Computed values

| formula | space group | case | functional | remark | result |
|---|---|---|---|---|---|
| an Al vacancy near the interface of pseudomorphic Al0.25Ga0.75N on GaN(0001) | - | 6.1 Å into the Al0.25Ga0.75N from interface 2, the N face, (000-1), of GaN against Al0.25Ga0.75N, at a site bonded to 4 N | HSE06 | one site in one model; a metastable level; a broken-symmetry spin state; this method missed its lab check | E_T,vert(+1→0) − E_V(GaN) 1.00 eV; energy gained by relaxing the defect in charge state 0 from the geometry of charge state +1 0.36 eV; E_T,vert(0→+1) − E_V(GaN) 0.29 eV; energy gained by relaxing the defect in charge state +1 from the geometry of charge state 0 0.35 eV; mass-weighted atomic displacement on charge capture or emission, ΔQ (+1/0) 1.5 amu^½ Å |
| m-hafnium(IV) oxide | - | strontium dopant on a hafnium site next to a niobium dopant on a hafnium site, in the q = -1 charge state | r2SCAN | - | net atomic charge from Bader analysis for one O atom 1.3 Å from the center of the defect -1.22 e; net atomic charge from Bader analysis for one O atom 1.4 Å from the center of the defect -1.18 e; net atomic charge from Bader analysis for one O atom 2.4 Å from the center of the defect -1.24 e; partial charge q from Bader analysis of one O atom 2.7 Å away from the defect center, the lower in signed value of 2 types there -1.35 e; partial charge q from Bader analysis of one O atom 2.7 Å away from the defect center, the higher in signed value of 2 types there -1.28 e; net atomic charge from Bader analysis for one O atom 2.8 Å from the center of the defect -1.33 e |
| Si-Si bond breaking in Si(OH)2-Si by H2O with H3PO4 assistance, edge site, ten-atom Si cage with H termination, (100)-face cluster model, aqueous | - | explicit solvation by 3 further H2O, 1 mol dm⁻³ etchant, associative mechanism as an alternative to the lowest route found | ωB97M-V/SMD//B3LYP-D4 | this method missed its lab check | maximum Gibbs energy rise from the reactants or any minimum to a later transition state at 25 °C 99.8 kJ/mol |
| the reaction WF6* + AlH3* → WF5* + AlH3F* on W(110) | - | - | RPBE//rev-vdW-DF2 | this method puts whole depositions too far uphill; an adsorbed state has a lower form, perhaps behind a barrier | ΔE of reaction with adsorbates at infinite separation -2.58 eV |
| α-quartz SiO2 | P3221 | C on Si's site next to Ge on Si's site, net spin 0 μB at charge 0 and 1 μB at charge -1 | HSE06 | one charge is never the lowest (negative U) | mass-weighted structural difference ΔQ = (Σ m_i ΔR_i²)^½ between charge states 0 and -1 5.54 amu^½ Å; maximum atomic displacement between charge states 0 and -1 0.67 Å |
| Al(CH3CH(CH2)CH3)Br2_ads → AlBr2_ads + CH3CH(CH2)CH3_ads on Al-terminated D023-ZrAl3(110) | - | - | rev-vdW-DF2 | - | Al–C distance in the transition state, breaking bond 2.14 Å; ν‡ (magnitude of the imaginary frequency, fixed slab) 21 1/cm; net charge on the adsorbate at the saddle point (Bader partitioning) -1.18 e; change in forward activation energy on including zero-point energy -0.03 eV |
| GaN (gallium mononitride) | - | gallium vacancy next to a manganese dopant on a gallium site, charge +1, spin 2, about C1 symmetry, nucleus: Mn with 4 N at 1.68 to 1.86 Å, part of the defect and with the most spin | PBEsol on HSE06 geometries | a state with opposed spins is lower; the ground state is unsure | atomic spin population (Voronoi partitioning) 1.746 electrons |
| Ge(100)-p(2×2) (clean, buckled dimers) | - | Cl atom (bonded to Ge of the surface; one of 2 alike) of the adsorbed product of the step MoO2Cl* → MoO2* + Cl* (earlier: MoO2Cl2 dissociates at its bond to Cl), 0.78 nm⁻² coverage | PBEsol ΔSCF on r²SCAN+rVV10 geometries | its lab check passed, but had no case like this; the product may have lower forms | Cl 2p3/2 binding energy (referenced to the vacuum level of the adsorbate-free surface, calibrated to one measured line) 203.05 eV |
| C diffusion along the Σ13 (510)[001] symmetric tilt grain boundary in bcc Mo | - | - | PBEsol | the same calculation in r2SCAN missed its lab check | segregation energy referenced to the solute's lowest-energy site in bulk Mo (negative values favor segregation) -2.66 eV |
| Zn2SnO4 (P4122) with Hf replacing 12.5% of the Zn atoms, i.e. 3.1×10²¹ Hf atoms per cm³ | - | neutral dopant in a periodic supercell, site coordinated by 6 O, undoped r2SCAN lattice parameters, site symmetry 1, without SOC | r2SCAN | not checked against measurements; another form is close in energy, and other methods may prefer it; one dopant per cell can't show mixed charge states | number of free carriers per dopant atom in the host bands 0.00 |
| tetragonal HfSiO4 (hafnium(IV) silicate) | I41/amd, no. 141 | yttrium dopant on a hafnium site next to a phosphorus dopant on a silicon site, lowest-energy configuration for each charge state | HSEsol | not checked against measurements | lowest eigenvalue of the elastic dipole tensor in charge state 0 (positive for lattice expansion) 5.5 eV; intermediate principal elastic dipole component, charge 0 (sign convention: positive = expansive) 10.7 eV; largest principal value of the elastic dipole tensor in charge state 0 (positive for lattice expansion) 10.8 eV |
| *CH3CH2CH2 → *CH3CH2CH + *H on Ni2Al3(10-11) (Al-terminated) | - | - | RPBE//rev-vdW-DF2 | - | E_TS − E_IS, with the adsorbed reactant as initial state 1.47 eV |
| CH4 molecule adsorbed on the bare (001) facet of W2N in the tetragonal β-Mo2N structure | - | molecularly adsorbed at 0.68 per nm² | r²SCAN+rVV10 | the surface is metastable, as it has a lower form | shortest interfacial H-W bond, adsorbate H to substrate W 2.41 Å; largest C-H bond length change, adsorbed minus free molecule 0.011 Å |
| polar Pca2₁ HfO2 with cation-site fractions of 9.38% La and 9.38% V | - | zero pressure, single Hf26La3V3O64 SQS realization, lowest switching path found with all atoms free to move independently, 32 f.u. | PBEsol | not checked against measurements; the polar phase is strongly distorted; the path passes a structure below both polar states | transition-state energy for polarization switching, relative to the initial polar state 24.7 meV per formula unit |
| InP (indium monophosphide) | - | bismuth dopant on an indium site, total magnetic moment 1 μB for q = +1 and 0 μB for q = 0 | DD-r²SCAN | such values missed their lab check | E(q = +1, R_eq of q = 0) − E(q = +1, R_eq of q = +1) 0.15 eV; S (q = +1, from the q = 0 geometry) 6.2; effective harmonic phonon energy of the q = +1 potential energy curve in the +1/0 configuration coordinate diagram 22 meV; E(q = 0, R_eq of q = +1) − E(q = 0, R_eq of q = 0) 0.16 eV; S (q = 0, from the q = +1 geometry) 6.4; effective harmonic phonon energy of the q = 0 potential energy curve in the +1/0 configuration coordinate diagram 22 meV |
| pre-reaction complex for the gas-phase abstraction reaction Ga(CH3)3 + F → Ga(CH2)(CH3)2 + HF | - | total electron spin 1/2 | ωB97M-V//ωB97X-D3(BJ) | not checked against measurements | enthalpy at 298 K with respect to the infinitely separated reactants -271.0 kJ/mol |
| wurtzite AlN | P63mc | vacancy of Al next to a vacancy of N, net spin 0 μB at charge 0 and 1 μB at charge -1 | r²SCAN + one-dimensional multiphonon theory with HSE06 coupling | a lower electronic state was found; depends on where the coupling is taken; such values missed their lab check badly, and real capture can be far faster | σ_n(T = 300 K) for direct multiphonon capture of an electron at a defect of charge 0 1.8e-20 cm² |
| tetragonal Ta4N3 | I4/mmm, no. 139 | germanium interstitial, vacancy-ordered rock-salt structure | RPBE on r²SCAN geometries | not checked against measurements | heat of solution of Ge from bulk germanium 4.34 eV |
| Ir(111), with a quarter layer of O in fcc hollows (2×2) | - | C atom (in C9H15Pt; bonded to H, 2 C and Pt; one of 3 alike) of the adsorbed product of the step Pt(MeCp)Me3 → C9H15Pt* + H* (Pt(MeCp)Me3 dissociates at a C-H bond of the ring's methyl), coverage 0.98 per nm² | PBEsol ΔSCF on r²SCAN+rVV10 geometries | not checked against measurements; the product may have lower forms | core-level C 1s binding-energy shift (relative to C bonded to H, 2 C and Pt in gaseous Pt(MeCp)Me3, C-C 1.43 Å, C-Pt 2.33 Å, after adding the adsorbate-free surface's work function) 0.25 eV |
| Pt | Fm-3m | in shear on (110) along [1-10], other stresses relaxed | RPBE | not checked against measurements; sensitive to the electronic smearing; in r2SCAN an instability sets in before the peak | engineering shear strain γ at the ideal shear strength 21 % |
| Be-doped rock-salt SrO (4 Be replacing Sr in 16 formula units) | - | one special quasirandom structure, stress-free geometry, space group P1, pseudocubic a ≤ b ≤ c, mechanically clamped single domain at 0 K | r²SCAN+rVV10 with PBEsol's Born charges and ε∞ | this method missed its lab check | directionally averaged static relative permittivity ε_r 11.8; ε_a(0) 10.6; static dielectric constant along b 12.5; static permittivity parallel to the c axis 12.3 |
| reaction Sc(Me-amd)Cp2* → Sc(CH3NC(CH3)NCH2)Cp2* + H* on Al/Sc-terminated Al3Sc(111) precovered with 10.3 Sc per nm² | - | 2.03 nm² cell, Me-amd: N,N'-dimethylacetamidinate | harmonic transition-state theory on r²SCAN+rVV10//rev-vdW-DF2 | the same calculation in rev-vdW-DF2 missed its lab check on clean surfaces' barriers; may be too fast, as any rise to the separated fragments isn't counted; further bonds break past the saddle | log10 of the reactive sticking coefficient at 300 °C 0.0 |
| a-In–Ga–Zn–O with cation ratio In:Ga:Zn = 3:1:1 | - | Zn atom (bonded to 4 O; 3.46 Å from the defect) at an O vacancy (charge 0; the missing O was bonded to 2 In and 1 Ga; nearest metals In at 1.6 Å, Ga at 1.7 Å, In at 2.2 Å, In at 3.1 Å and Zn at 3.5 Å) | HSE06 on r²SCAN geometries | such values missed their lab check; a learned potential made the glass | ⁶⁷Zn quadrupolar coupling constant C_Q 23.3 MHz |
| O vacancy with 2 H atoms added near the interface between HfO2 and Ge(001) | - | 0.4 Å into amorphous HfO2 from interface 1, the upper Ge(001) face against HfO2 | HSE06 | one site in one model; the passivant doesn't stay bonded at the defect; includes a wider rearrangement of the stack; this method missed its lab check | ε(+2/0) − E_VBM, Ge 0.58 eV |
| the reaction CCCO* → C2* + CO* on Rh(100) | - | - | r²SCAN+rVV10//rev-vdW-DF2 | the same calculation in rev-vdW-DF2 missed its lab check | E_TS − E_IS, with the adsorbed reactant as initial state 0.61 eV |
| MgO (magnesium monoxide) | - | boron dopant on a magnesium site next to an aluminum dopant on a magnesium site, charge +2, Cs symmetry, local vibrational mode: the 4th highest of 4 | r2SCAN | - | fraction of the mode's kinetic energy localized on the defect's B atom 0.55; KE(O)/KE(mode) for O at 1.41 Å from defect B (maximum over 3 such atoms) 0.08; fraction of the mode's kinetic energy on an O atom 1.41 Å from the defect's B (2nd largest fraction among 3 such atoms) 0.08; mode kinetic energy fraction on O at 1.41 Å from the defect B atom (3rd highest value among 3 such neighbors) 0.08; angle between ⟨111⟩ and the displacement of the defect B atom 0 deg |
| amorphous gallium zinc oxide with an atomic Ga:Zn ratio of 2:1 | - | O atom (bonded to 1 Ga and 2 Zn; 3.15 Å from the defect) at an O vacancy with one H 2.3 Å away (charge -1; as H on metal; the missing O was bonded to 2 Ga and 1 Zn; the metals nearest to the vacant site are Zn at 1.2 Å, Ga at 1.7 Å, Ga at 2.5 Å, Ga at 3.0 Å and Ga at 3.1 Å) | r2SCAN | not checked against measurements; a learned potential made the glass; metals trap two of the electrons; without the cell's charged background, about 0.2 eV higher per unit of positive charge; with the core hole its sign may differ | initial-state ΔBE(O 1s) vs. the O mean in the defect-free film -0.53 eV; O 1s BE shift (initial state only, same atom, defective minus pristine) -0.19 eV |
| a-In–Ga–Zn–O with cation ratio In:Ga:Zn = 2:1:1 | - | O atom (neighbours Zn at 2.04 Å (which has 4 O), Zn at 2.10 Å (4 O), In at 2.15 Å (5 O), In at 2.16 Å (5 O); 3.14 Å from the defect) at an O vacancy with one H 2.0 Å away (charge 0; as H on metal; the missing O was bonded to 2 In and 2 Zn; the metals nearest to the vacant site are In at 2.1 Å, In at 2.2 Å, Zn at 2.2 Å, Zn at 2.4 Å and Zn at 3.4 Å) | LAK on r²SCAN geometries | not checked against measurements; a learned potential made the glass; it may ionize in a larger cell; this form is never the stable one in HSE06 | ¹⁷O a_iso -59.5 MHz; principal ¹⁷O hyperfine coupling constant of smallest magnitude -51.7 MHz; intermediate-magnitude principal value of the ¹⁷O hyperfine tensor -51.9 MHz; ¹⁷O hyperfine principal value (largest in magnitude) -75.0 MHz |
| GaP (gallium monophosphide) | - | tellurium dopant on a phosphorus site next to a silicon dopant on a gallium site, charge +1, spin 1/2, about C3v symmetry, nucleus: P with 4 Ga at 2.36 to 2.37 Å, 5.88 Å from the atom with the most spin, mean of 6 alike | r²SCAN on HSE06 geometries | this charge is never the stable one | atomic spin population (Voronoi partitioning) 0.005 electrons |
| Si (elemental silicon) | - | single vacancy next to a bismuth substitutional, charge -1, spin 1, about C3v symmetry, nucleus: Si with 4 Si at 2.36 to 2.37 Å, 3.92 Å from the atom with the most spin, mean of 6 alike | PBEsol on HSE06 geometries | - | atomic spin population (Voronoi partitioning) 0.028 electrons |
| reaction Cu(hfac)(vtms)* → Cu(vtms)* + hfac* on Al-terminated θ-CuAl2(001) precovered with 5.5 C2H5 per nm² | - | 1.83 nm² cell, hfac: hexafluoroacetylacetonate, vtms: vinyltrimethylsilane, SiC5H12 | harmonic transition-state theory on optB88-vdW//rev-vdW-DF2 | the same calculation in rev-vdW-DF2 missed its lab check on clean surfaces' barriers; the surface itself rearranges; the layer rearranges into a higher form than its reference, and a lower one may exist; any barrier to entering the layer is left out; no saddle was found on the path; may be too fast, as any rise to the separated fragments isn't counted | log10 of the reactive sticking probability at 300 °C, assuming no blocking by the layer -6.9 |
| elementary step RuOF4* → RuOF3* + F* on Si-covered Ru(0001) with 11.8 preadsorbed Si atoms per nm² | - | slab area 1.02 × 10⁻¹⁴ cm² per cell | harmonic transition-state theory on RPBE//rev-vdW-DF2 | the layer has a lower arrangement that the search missed; the surface itself rearranges; may be too fast, as any rise to the separated fragments isn't counted; further bonds break past the saddle | log10 of the reactive sticking coefficient at 300 °C 0.0 |